Relaxed structures from a DFT study of these cases:
- N on C's site with added H near the interface of nitrided SiO2 on the polar faces of 4H-SiC
- N on C's site near the interface of nitrided SiO2 on the polar faces of 4H-SiC

They can include metastable forms and reference structures, such as a clean host or a free molecule. Learned potentials proposed many of the starting structures, and made any amorphous part.

A periodic cell (C82H3N14O62Si122, charge -1), relaxed in r2SCAN:
283
Lattice="11.0972 0 0 -0.4268 11.089 0 -0.4669 -0.38 26.8402" pbc="T T T"
C 7.987 0.697 0.548
C 2.024 2.057 0.719
C 3.288 7.286 0.702
C 0.207 7.945 0.694
C 10.127 2.939 0.802
C 6.341 6.515 0.763
N 5.004 1.378 0.926
C 1.215 5.053 0.869
N 8.372 8.787 0.893
N 5.401 9.563 0.866
N 2.448 10.246 0.947
N 10.543 10.968 0.905
N 7.09 3.604 0.974
N 4.191 4.283 0.979
N 9.251 5.821 1.01
Si 9.726 1.138 1.316
Si 5.026 7.852 1.286
Si 1.994 8.545 1.341
Si 10.045 9.285 1.303
Si 7.097 10.009 1.26
Si 1.576 0.323 1.371
Si 6.684 1.896 1.362
Si 3.756 2.585 1.369
Si 0.76 3.328 1.431
Si 8.775 4.128 1.441
Si 5.843 4.776 1.442
Si 2.941 5.514 1.434
Si 8.05 7.075 1.412
Si 4.141 10.757 1.372
Si -0.156 6.246 1.476
C 9.681 1.131 3.22
C 4.992 7.771 3.204
C 1.992 8.495 3.238
C 10.126 9.234 3.215
C 7.128 10.028 3.191
C 1.579 0.377 3.257
C 6.709 1.855 3.252
C 3.712 2.588 3.264
C 0.745 3.329 3.3
C 8.832 4.084 3.307
C 5.858 4.826 3.307
C 2.881 5.562 3.301
C -0.119 6.285 3.326
C 7.978 7.054 3.284
C 4.143 10.73 3.259
Si 6.276 0.138 3.878
Si 3.288 0.866 3.893
Si 0.3 1.596 3.89
Si 8.407 2.35 3.889
Si 5.427 3.089 3.904
Si 2.455 3.827 3.917
Si 10.546 4.56 3.926
Si 7.56 5.326 3.924
Si 4.584 6.058 3.908
Si 1.591 6.785 3.907
Si 9.689 7.535 3.908
Si 6.703 8.295 3.862
Si 3.709 9.005 3.865
Si 0.722 9.739 3.878
Si 8.84 10.483 3.851
C 6.279 0.134 5.79
C 3.295 0.872 5.795
C 0.308 1.602 5.788
C 8.419 2.347 5.789
C 5.437 3.091 5.795
C 2.452 3.832 5.802
C 10.554 4.565 5.807
C 7.563 5.321 5.809
C 4.585 6.06 5.798
C 1.593 6.788 5.806
C 9.693 7.534 5.799
C 6.701 8.279 5.771
C 3.716 9 5.78
C 0.731 9.734 5.781
C 8.84 10.478 5.759
Si 1.588 0.366 6.404
Si 9.696 1.106 6.398
Si 6.712 1.858 6.417
Si 3.732 2.602 6.415
Si 0.741 3.332 6.408
Si 8.839 4.081 6.411
Si 5.856 4.822 6.424
Si 2.882 5.56 6.419
Si -0.124 6.3 6.414
Si 7.983 7.047 6.42
Si 5.003 7.779 6.415
Si 2.012 8.512 6.419
Si 10.118 9.256 6.411
Si 7.134 9.993 6.405
Si 4.143 10.727 6.413
C 1.593 0.362 8.306
C 9.695 1.102 8.284
C 6.71 1.862 8.31
C 3.735 2.607 8.299
C 0.741 3.336 8.294
C 8.834 4.087 8.288
C 5.852 4.822 8.317
C 2.882 5.564 8.303
C -0.127 6.308 8.296
C 7.985 7.044 8.318
C 4.998 7.777 8.312
C 2.009 8.516 8.337
C 10.121 9.26 8.31
C 7.128 9.993 8.304
C 4.138 10.726 8.331
Si -0.116 -0.109 8.944
Si 7.988 0.626 8.94
Si 5.003 1.374 8.941
Si 2.037 2.09 8.899
Si 10.1 2.838 8.879
Si 7.135 3.594 8.942
Si 1.168 5.092 8.904
Si 9.272 5.805 8.941
Si 6.277 6.546 8.949
Si 8.413 8.772 8.944
Si 2.435 10.229 8.935
Si 4.149 4.331 8.959
Si 3.299 7.28 8.959
Si 0.288 8.023 8.953
Si 5.425 9.492 8.95
C 10.094 2.838 10.731
C 7.994 0.629 10.832
C 4.986 1.365 10.832
C 2.051 2.064 10.76
C 7.137 3.599 10.837
C 1.169 5.106 10.769
C 9.28 5.807 10.844
C 6.277 6.55 10.848
C 8.409 8.784 10.841
C -0.082 -0.103 10.852
C 4.146 4.336 10.87
C 3.286 7.289 10.861
C 0.286 8.04 10.858
C 5.392 9.49 10.852
N 2.432 10.221 10.851
Si 0.733 3.336 11.182
Si 6.708 1.87 11.449
Si 7.994 7.049 11.45
Si 1.595 0.429 11.54
Si 9.717 1.15 11.454
Si 3.702 2.6 11.483
Si 8.872 4.063 11.456
Si 5.868 4.824 11.489
Si 2.836 5.553 11.51
Si -0.104 6.281 11.509
Si 4.989 7.755 11.503
Si 1.981 8.462 11.501
Si 10.115 9.282 11.488
Si 7.113 10.007 11.464
Si 4.151 10.744 11.478
C 0.741 3.324 12.909
C 9.723 1.171 13.344
C 6.681 1.886 13.317
C 7.999 7.061 13.316
C 4.13 10.706 13.35
C 3.69 2.614 13.385
C 8.905 4.052 13.375
C 5.907 4.833 13.406
C 2.828 5.511 13.44
C 4.971 7.722 13.425
C 1.97 8.508 13.37
C 10.114 9.315 13.399
C 7.112 10.01 13.35
C 1.6 0.414 13.484
C -0.125 6.258 13.457
Si 6.254 0.16 13.945
Si 0.355 1.825 13.941
Si 8.407 2.359 13.927
Si 2.225 3.743 13.93
Si -0.371 4.387 13.926
Si 7.665 5.332 13.937
Si 3.689 8.984 13.936
Si 3.335 0.89 13.995
Si 5.42 3.13 14
Si 9.68 7.584 13.966
Si 6.702 8.265 13.982
Si 8.807 10.558 13.96
Si 4.554 5.963 14.069
Si 1.569 6.738 14.079
Si 0.715 9.759 14.084
C 0.752 3.308 15.23
H 6.71 8.263 15.464
O 3.634 0.964 15.63
O 8.38 2.19 15.573
O 7.947 5.458 15.558
O 3.493 8.937 15.561
O 8.541 10.733 15.598
N 6.291 0.406 15.694
O 4.564 5.695 15.717
N 9.514 7.78 15.683
N 5.376 3.104 15.766
N 0.745 9.438 15.832
N 1.634 6.805 15.873
Si 7.912 0.755 16.198
Si 5.048 1.463 16.294
H 0.738 3.285 16.32
Si 2.139 8.443 16.305
Si 8.987 6.327 16.443
Si 5.014 4.498 16.741
O 10.354 5.454 16.738
Si -0.616 8.784 16.708
Si 0.615 6.266 17.188
O 6.127 5.167 17.731
O 0.041 7.699 17.74
O 7.903 0.868 17.78
O 3.918 3.936 17.845
O 8.22 6.786 17.765
O 2.601 8.44 17.834
O 9.759 9.695 17.838
O 4.893 1.511 17.915
Si 6.875 6.35 18.532
O 1.168 5.667 18.617
O 5.95 7.673 18.705
O 0.283 0.656 18.832
Si 3.996 2.592 18.759
O 2.51 2.001 18.982
Si 10.01 10.477 19.224
Si 7.618 0.389 19.285
O 6.03 10.339 19.342
Si 2.47 8.863 19.372
O 2.079 10.433 19.394
Si 1.72 0.749 19.581
O 9.005 -0.229 19.798
Si 5.535 8.835 19.756
O 7.437 5.811 19.943
Si 0.684 6.383 20.032
O 3.946 8.781 20.014
O 7.406 1.74 20.143
O 10.141 6.22 20.122
O 1.432 7.845 20.104
O 4.63 2.803 20.223
O -0.379 9.813 20.564
Si 8.806 5.523 20.759
O 8.927 3.894 20.873
O 1.405 0.874 21.18
O 6.227 8.44 21.156
Si 7.917 2.71 21.349
O 1.19 5.657 21.395
Si 5.127 2.614 21.747
Si 0.205 10.676 21.836
O 6.546 3.386 21.912
O 5.443 1.072 22.157
O 8.571 6.142 22.224
O 7.594 10.42 22.16
O 8.65 1.831 22.499
Si 6.605 9.202 22.515
O 10.519 0.037 22.781
O 3.979 3.114 22.752
O 1.264 9.908 22.794
Si 8.964 0.323 23.01
Si 1.288 5.783 23.001
O 5.308 9.809 23.255
O 2.338 6.925 23.445
Si 5.281 0.24 23.539
O 1.831 4.372 23.543
Si 7.728 6.606 23.502
O 7.337 8.161 23.464
O 6.396 5.701 23.667
O -0.105 6.123 23.734
O 3.717 0.23 23.86
Si 3.18 3.658 24.04
Si 2.037 10.361 24.157
O 8.611 0.002 24.571
O 4.586 7.314 24.675
O 6.14 0.869 24.778
O 4.198 4.677 24.775
Si 5.294 5.86 24.832
O 8.635 6.527 24.815
Si 2.99 7.524 24.792
O 2.58 9.062 24.922
O 1.504 0.131 25.119
O 2.64 2.53 25.064
Si 10.126 6.044 25.105
O -0.06 2.148 25.203
O 8.272 2.36 25.345
Si 7.6 0.861 25.527
O 9.983 4.46 25.454
Si 1.417 1.65 25.689
Si 9.734 2.904 25.83
O 2.528 6.703 26.119
O -0.287 7.142 26.12
O 6.125 5.868 26.207
H 0.793 4.679 26.62

A periodic cell (C82H3N14O62Si122, net moment 1 μB), relaxed in r2SCAN:
283
Lattice="11.0972 0 0 -0.4268 11.089 0 -0.4669 -0.38 26.8402" pbc="T T T"
C 7.987 0.699 0.545
C 2.027 2.057 0.714
C 3.287 7.285 0.695
C 0.208 7.945 0.687
C 10.13 2.937 0.797
C 6.342 6.513 0.756
N 5.006 1.375 0.926
C 1.216 5.054 0.866
N 8.375 8.784 0.889
N 5.405 9.563 0.867
N 2.45 10.246 0.944
N 10.544 10.968 0.901
N 7.094 3.604 0.973
N 4.193 4.282 0.975
N 9.251 5.821 1.008
Si 9.729 1.134 1.309
Si 5.028 7.851 1.279
Si 1.994 8.547 1.333
Si 10.047 9.286 1.296
Si 7.103 10.006 1.254
Si 1.578 0.322 1.361
Si 6.683 1.898 1.353
Si 3.757 2.585 1.363
Si 0.763 3.328 1.425
Si 8.777 4.131 1.432
Si 5.843 4.774 1.436
Si 2.944 5.513 1.427
Si 8.05 7.073 1.404
Si 4.14 10.756 1.363
Si -0.157 6.246 1.467
C 9.684 1.131 3.216
C 6.71 1.853 3.246
C 4.994 7.77 3.199
C 1.993 8.495 3.232
C 10.127 9.236 3.212
C 7.129 10.026 3.187
C 1.579 0.376 3.252
C 3.713 2.588 3.261
C 0.746 3.329 3.295
C 8.832 4.084 3.301
C 5.857 4.825 3.303
C 2.882 5.561 3.296
C -0.118 6.285 3.32
C 7.98 7.054 3.279
C 4.143 10.73 3.252
Si 8.839 10.484 3.845
Si 6.277 0.137 3.877
Si 3.288 0.866 3.89
Si 0.301 1.599 3.886
Si 8.408 2.35 3.888
Si 5.427 3.087 3.899
Si 2.455 3.826 3.912
Si 10.547 4.558 3.922
Si 7.559 5.325 3.921
Si 4.584 6.059 3.904
Si 1.592 6.784 3.906
Si 9.69 7.535 3.904
Si 6.701 8.294 3.857
Si 3.711 9.003 3.861
Si 0.722 9.737 3.873
C 6.275 0.134 5.786
C 3.291 0.871 5.791
C 0.304 1.602 5.784
C 8.415 2.347 5.785
C 5.434 3.091 5.79
C 2.449 3.832 5.797
C 10.551 4.566 5.803
C 7.56 5.321 5.804
C 4.582 6.06 5.793
C 1.59 6.789 5.802
C 9.69 7.534 5.794
C 6.697 8.279 5.768
C 3.713 9.001 5.775
C 0.729 9.734 5.776
C 8.837 10.477 5.754
Si 1.585 0.366 6.399
Si 9.692 1.106 6.394
Si 6.709 1.858 6.414
Si 3.73 2.601 6.41
Si 0.738 3.332 6.405
Si 8.836 4.081 6.407
Si 5.854 4.821 6.42
Si 2.879 5.56 6.414
Si -0.127 6.3 6.41
Si 7.981 7.046 6.416
Si 4.999 7.779 6.412
Si 2.009 8.512 6.415
Si 10.116 9.255 6.407
Si 7.13 9.993 6.401
Si 4.14 10.726 6.409
C 1.593 0.36 8.3
C 9.694 1.101 8.278
C 6.708 1.861 8.306
C 3.734 2.605 8.292
C 0.739 3.334 8.289
C 8.832 4.087 8.282
C 5.851 4.82 8.311
C 2.88 5.563 8.297
C -0.129 6.307 8.29
C 7.984 7.043 8.312
C 4.996 7.776 8.307
C 2.008 8.515 8.333
C 10.119 9.259 8.304
C 7.127 9.992 8.299
C 4.137 10.725 8.326
Si -0.117 -0.11 8.938
Si 7.988 0.626 8.934
Si 5.001 1.373 8.936
Si 2.037 2.087 8.892
Si 10.098 2.837 8.872
Si 7.134 3.593 8.937
Si 1.167 5.091 8.897
Si 9.27 5.804 8.936
Si 6.276 6.545 8.944
Si 0.287 8.021 8.947
Si 8.411 8.77 8.939
Si 5.424 9.49 8.944
Si 2.434 10.229 8.928
Si 4.148 4.33 8.952
Si 3.296 7.277 8.953
C 10.093 2.836 10.723
C -0.081 -0.105 10.845
C 7.994 0.628 10.828
C 4.984 1.362 10.829
C 2.053 2.062 10.754
C 7.138 3.597 10.832
C 1.169 5.104 10.761
C 9.278 5.805 10.839
C 6.276 6.548 10.842
C 8.41 8.782 10.834
C 5.393 9.488 10.846
N 2.433 10.219 10.848
C 4.147 4.334 10.862
C 3.283 7.288 10.857
C 0.287 8.036 10.854
Si 0.733 3.333 11.174
Si 9.717 1.147 11.448
Si 6.707 1.87 11.445
Si 7.993 7.048 11.445
Si 1.594 0.427 11.535
Si 3.703 2.601 11.479
Si 8.871 4.062 11.45
Si 5.867 4.823 11.486
Si 2.84 5.547 11.503
Si -0.11 6.277 11.502
Si 4.99 7.751 11.501
Si 1.981 8.469 11.492
Si 10.115 9.282 11.485
Si 7.115 10.004 11.46
Si 4.151 10.741 11.472
C 0.738 3.323 12.9
C 9.722 1.171 13.337
C 6.681 1.884 13.312
C 7.999 7.06 13.309
C 7.109 10.009 13.344
C 4.127 10.707 13.342
C 3.69 2.616 13.38
C 8.903 4.051 13.369
C 5.906 4.833 13.4
C 2.827 5.511 13.432
C -0.126 6.258 13.449
C 4.97 7.722 13.419
C 1.97 8.508 13.36
C 10.112 9.315 13.392
C 1.599 0.413 13.481
Si 6.254 0.16 13.945
Si 0.354 1.828 13.935
Si 8.406 2.358 13.928
Si 2.219 3.742 13.918
Si -0.371 4.385 13.921
Si 7.664 5.332 13.935
Si 3.688 8.983 13.933
Si 3.334 0.892 13.995
Si 5.421 3.13 13.999
Si 9.678 7.585 13.965
Si 6.7 8.265 13.979
Si 8.804 10.558 13.955
Si 4.553 5.962 14.065
Si 1.568 6.736 14.081
Si 0.713 9.756 14.08
C 0.75 3.312 15.222
H 6.708 8.262 15.46
O 3.635 0.964 15.625
O 8.381 2.188 15.569
O 7.95 5.46 15.552
O 3.488 8.944 15.554
O 8.542 10.733 15.59
N 6.291 0.406 15.69
O 4.557 5.687 15.707
N 9.508 7.784 15.677
N 5.376 3.103 15.76
N 0.743 9.437 15.823
N 1.635 6.807 15.864
Si 7.913 0.753 16.199
Si 5.048 1.463 16.296
H 0.736 3.29 16.311
Si 2.138 8.445 16.304
Si 8.986 6.33 16.443
Si 5.013 4.498 16.741
O 10.356 5.457 16.72
Si -0.619 8.787 16.705
Si 0.615 6.266 17.183
O 6.128 5.173 17.72
O 0.041 7.699 17.729
O 7.902 0.867 17.778
O 3.918 3.934 17.84
O 8.22 6.789 17.761
O 2.603 8.433 17.829
O 9.763 9.701 17.831
O 4.894 1.512 17.913
Si 6.874 6.353 18.531
O 1.167 5.665 18.609
O 5.947 7.674 18.7
O 0.276 0.661 18.838
Si 3.994 2.591 18.759
O 2.509 1.998 18.976
Si 10.008 10.477 19.225
Si 7.615 0.385 19.284
O 6.021 10.341 19.335
Si 2.467 8.861 19.367
O 2.071 10.429 19.376
Si 1.718 0.747 19.578
O 8.997 -0.245 19.794
Si 5.531 8.836 19.753
O 7.438 5.811 19.938
Si 0.685 6.379 20.027
O 3.942 8.781 20.011
O 7.41 1.736 20.143
O 10.144 6.216 20.115
O 1.429 7.843 20.096
O 4.63 2.803 20.221
O -0.38 9.811 20.562
Si 8.807 5.521 20.754
O 8.928 3.893 20.869
O 1.415 0.865 21.18
O 6.227 8.443 21.151
Si 7.919 2.71 21.346
O 1.195 5.654 21.39
Si 5.129 2.613 21.743
Si 0.207 10.671 21.833
O 6.547 3.384 21.91
O 5.439 1.07 22.154
O 8.574 6.142 22.219
O 7.592 10.424 22.161
O 8.652 1.834 22.5
Si 6.604 9.203 22.51
O 10.522 0.038 22.779
O 3.983 3.116 22.751
O 1.262 9.9 22.795
Si 8.967 0.325 23.004
Si 1.294 5.781 22.994
O 5.307 9.806 23.255
O 2.348 6.92 23.441
Si 5.278 0.236 23.534
O 1.831 4.371 23.546
Si 7.73 6.608 23.494
O 7.337 8.162 23.459
O 6.397 5.703 23.663
O -0.098 6.125 23.73
O 3.716 0.225 23.864
Si 3.184 3.659 24.037
Si 2.035 10.355 24.154
O 8.617 0.007 24.57
O 4.59 7.314 24.692
O 6.136 0.868 24.777
O 4.2 4.677 24.778
Si 5.297 5.858 24.828
O 8.636 6.528 24.81
Si 2.993 7.521 24.788
O 2.575 9.057 24.928
O 1.504 0.127 25.122
O 2.646 2.531 25.066
Si 10.127 6.047 25.093
O -0.056 2.152 25.204
O 8.268 2.365 25.347
Si 7.598 0.863 25.513
O 9.985 4.464 25.458
Si 1.422 1.649 25.678
Si 9.734 2.907 25.819
O 2.526 6.699 26.117
O -0.287 7.142 26.117
O 6.132 5.86 26.206
H 0.793 4.68 26.616

A periodic cell (C82H3N14O62Si122, charge +1), relaxed in r2SCAN:
283
Lattice="11.0972 0 0 -0.4268 11.089 0 -0.4669 -0.38 26.8402" pbc="T T T"
C 7.986 0.7 0.548
C 2.027 2.057 0.716
C 3.286 7.287 0.695
C 0.208 7.946 0.687
C 10.129 2.937 0.799
C 6.341 6.512 0.755
N 5.005 1.375 0.929
C 1.215 5.055 0.868
N 8.374 8.785 0.891
N 5.405 9.565 0.871
N 2.45 10.248 0.947
N 10.543 10.969 0.902
N 7.095 3.605 0.977
N 4.193 4.282 0.978
N 9.25 5.821 1.012
Si 9.729 1.134 1.307
Si 5.027 7.851 1.276
Si 1.993 8.549 1.33
Si 10.046 9.287 1.293
Si 7.103 10.007 1.252
Si 1.577 0.323 1.358
Si 6.681 1.899 1.35
Si 3.756 2.586 1.36
Si 0.764 3.329 1.424
Si 8.777 4.133 1.429
Si 5.842 4.775 1.434
Si 2.944 5.513 1.425
Si 8.049 7.074 1.402
Si 4.139 10.756 1.359
Si -0.158 6.247 1.465
C 9.684 1.132 3.218
C 6.71 1.854 3.247
C 4.993 7.771 3.2
C 1.992 8.496 3.233
C 10.125 9.237 3.213
C 7.128 10.027 3.189
C 1.578 0.376 3.254
C 3.713 2.589 3.263
C 0.746 3.331 3.296
C 8.832 4.085 3.302
C 5.856 4.826 3.305
C 2.882 5.562 3.298
C -0.119 6.285 3.321
C 7.98 7.055 3.281
C 4.141 10.731 3.253
Si 8.837 10.485 3.843
Si 6.275 0.138 3.876
Si 3.287 0.868 3.888
Si 0.3 1.602 3.884
Si 8.407 2.351 3.888
Si 5.426 3.088 3.896
Si 2.453 3.827 3.91
Si 10.547 4.559 3.92
Si 7.557 5.326 3.918
Si 4.584 6.061 3.901
Si 1.591 6.786 3.906
Si 9.69 7.536 3.902
Si 6.699 8.295 3.856
Si 3.71 9.004 3.859
Si 0.721 9.737 3.87
C 6.273 0.136 5.788
C 3.29 0.872 5.792
C 0.302 1.604 5.786
C 8.412 2.348 5.787
C 5.432 3.092 5.791
C 2.448 3.834 5.8
C 10.55 4.567 5.805
C 7.558 5.322 5.804
C 4.581 6.062 5.794
C 1.588 6.792 5.806
C 9.688 7.535 5.794
C 6.695 8.28 5.771
C 3.711 9.003 5.777
C 0.726 9.735 5.777
C 8.835 10.478 5.756
Si 1.583 0.367 6.392
Si 9.689 1.107 6.39
Si 6.707 1.859 6.412
Si 3.728 2.602 6.405
Si 0.737 3.334 6.405
Si 8.833 4.082 6.403
Si 5.853 4.823 6.415
Si 2.877 5.563 6.41
Si -0.129 6.302 6.406
Si 7.978 7.047 6.412
Si 4.996 7.781 6.41
Si 2.008 8.515 6.414
Si 10.114 9.255 6.404
Si 7.128 9.995 6.4
Si 4.138 10.727 6.404
C 1.588 0.361 8.297
C 9.691 1.102 8.276
C 6.706 1.861 8.309
C 3.733 2.606 8.291
C 0.738 3.335 8.294
C 8.829 4.088 8.281
C 5.849 4.821 8.31
C 2.878 5.565 8.296
C -0.132 6.309 8.289
C 7.981 7.044 8.312
C 4.993 7.777 8.309
C 2.007 8.518 8.34
C 10.116 9.259 8.306
C 7.125 9.994 8.302
C 4.134 10.726 8.328
Si -0.122 -0.11 8.929
Si 7.987 0.627 8.931
Si 4.998 1.374 8.933
Si 2.038 2.085 8.885
Si 10.093 2.837 8.866
Si 7.132 3.594 8.934
Si 4.147 4.331 8.945
Si 1.165 5.096 8.889
Si 9.267 5.804 8.931
Si 6.274 6.545 8.941
Si 0.284 8.021 8.945
Si 8.408 8.77 8.936
Si 5.423 9.49 8.94
Si 2.431 10.236 8.92
Si 3.294 7.277 8.95
C 10.088 2.833 10.719
C -0.09 -0.107 10.84
C 7.992 0.63 10.833
C 4.979 1.36 10.832
C 2.056 2.052 10.752
C 7.136 3.596 10.832
C 1.168 5.105 10.753
C 9.274 5.805 10.837
C 6.273 6.547 10.842
C 8.408 8.78 10.834
C 5.393 9.486 10.845
C 4.146 4.336 10.858
C 3.278 7.292 10.862
C 0.286 8.034 10.857
N 2.426 10.233 10.864
Si 0.731 3.332 11.156
Si 9.713 1.145 11.444
Si 6.704 1.872 11.447
Si 8.867 4.064 11.445
Si 7.989 7.047 11.444
Si 1.576 0.411 11.512
Si 3.707 2.611 11.473
Si 5.867 4.824 11.487
Si 2.842 5.544 11.498
Si -0.119 6.273 11.496
Si 4.99 7.749 11.504
Si 1.977 8.475 11.494
Si 10.108 9.279 11.485
Si 7.117 10.002 11.461
Si 4.16 10.736 11.467
C 0.737 3.329 12.88
C 9.727 1.169 13.34
C 6.682 1.884 13.312
C 7.997 7.059 13.307
C 7.104 10.009 13.344
C 4.122 10.713 13.335
C 3.69 2.615 13.376
C 8.902 4.05 13.364
C 5.905 4.833 13.4
C 2.825 5.508 13.433
C -0.126 6.256 13.448
C 4.967 7.724 13.422
C 1.969 8.504 13.356
C 10.108 9.314 13.389
C 1.601 0.409 13.472
Si 6.254 0.164 13.95
Si 0.356 1.841 13.901
Si 8.405 2.358 13.936
Si 2.214 3.739 13.9
Si -0.374 4.383 13.911
Si 7.664 5.332 13.937
Si 3.685 8.984 13.933
Si 3.334 0.896 14.01
Si 5.425 3.131 14.003
Si 9.673 7.584 13.969
Si 6.699 8.263 13.984
Si 8.798 10.553 13.956
Si 4.553 5.962 14.069
Si 1.567 6.736 14.092
Si 0.71 9.745 14.076
C 0.741 3.293 15.202
O 7.958 5.456 15.547
H 6.707 8.26 15.464
O 3.478 8.963 15.55
O 3.633 0.965 15.63
O 8.383 2.185 15.572
O 8.545 10.735 15.587
N 6.289 0.406 15.689
O 4.548 5.678 15.705
N 9.501 7.785 15.675
N 5.373 3.103 15.759
N 0.732 9.441 15.815
N 1.64 6.816 15.863
Si 7.913 0.749 16.207
Si 5.05 1.465 16.306
H 0.725 3.261 16.291
Si 2.132 8.458 16.309
Si 8.993 6.325 16.444
Si 5.016 4.498 16.749
O 10.372 5.455 16.69
Si -0.628 8.789 16.707
Si 0.62 6.268 17.186
O 6.136 5.177 17.712
O 0.038 7.699 17.721
O 7.898 0.863 17.782
O 3.921 3.933 17.842
O 8.236 6.774 17.766
O 2.595 8.453 17.829
O 9.755 9.702 17.831
O 4.897 1.515 17.917
Si 6.884 6.349 18.538
O 1.169 5.667 18.606
O 5.967 7.676 18.696
O 0.296 0.647 18.824
Si 3.999 2.593 18.772
O 2.516 1.999 18.985
Si 10.016 10.477 19.226
Si 7.62 0.386 19.297
O 6.031 10.338 19.343
Si 2.475 8.863 19.378
O 2.092 10.433 19.402
Si 1.726 0.746 19.589
O 9.01 -0.23 19.797
Si 5.543 8.831 19.757
O 7.444 5.801 19.94
Si 0.689 6.376 20.034
O 3.954 8.764 20.005
O 7.413 1.741 20.146
O 10.149 6.212 20.115
O 1.433 7.84 20.093
O 4.642 2.811 20.226
O -0.374 9.806 20.559
Si 8.814 5.518 20.761
O 8.937 3.892 20.878
O 1.402 0.869 21.184
O 6.234 8.433 21.154
Si 7.926 2.709 21.355
O 1.202 5.651 21.392
Si 5.137 2.616 21.752
Si 0.207 10.666 21.836
O 6.556 3.384 21.921
O 5.442 1.069 22.155
O 8.578 6.147 22.221
O 7.588 10.424 22.159
O 8.661 1.83 22.504
Si 6.605 9.201 22.512
O 10.521 0.021 22.785
O 3.989 3.116 22.757
O 1.266 9.898 22.795
Si 8.968 0.318 23.005
Si 1.3 5.777 22.997
O 5.305 9.803 23.254
O 2.356 6.915 23.444
Si 5.277 0.233 23.533
O 1.834 4.367 23.549
Si 7.732 6.612 23.496
O 7.341 8.166 23.467
O 6.398 5.707 23.665
O -0.092 6.124 23.732
O 3.716 0.224 23.867
Si 3.188 3.658 24.04
Si 2.036 10.352 24.155
O 8.616 0.004 24.573
O 4.593 7.316 24.711
O 6.134 0.864 24.78
O 4.201 4.678 24.785
Si 5.3 5.858 24.83
O 8.638 6.527 24.812
Si 2.994 7.521 24.791
O 2.573 9.055 24.934
O 1.506 0.125 25.126
O 2.651 2.531 25.073
Si 10.13 6.047 25.091
O -0.055 2.152 25.208
O 8.267 2.364 25.35
Si 7.597 0.862 25.508
O 9.986 4.466 25.465
Si 1.424 1.648 25.675
Si 9.734 2.907 25.816
O 2.522 6.698 26.121
O -0.286 7.141 26.12
O 6.137 5.853 26.209
H 0.792 4.681 26.618
